At the GGA-PBEsol level, a Ga atom occupying a Co lattice site (Ga_Co) (site 2 of 2) in Co3Ru7 (space group #187) (11.1% Ga substitution) shows a density of states within about 0.4 eV of the Fermi level of 0.999 states/eV per atom, a spin polarisation near the Fermi level of -5.73 %, a net spin moment of the cell of 8.612 μB and a largest spin moment on one atom of 1.178 μB.
At the MS-B86bl level, a neutral Hf vacancy (V_Hf) in Zn2TiHf (space group #225) (32-atom host supercell) shows a density of states within about 0.4 eV of the Fermi level of 0.750 states/eV per atom.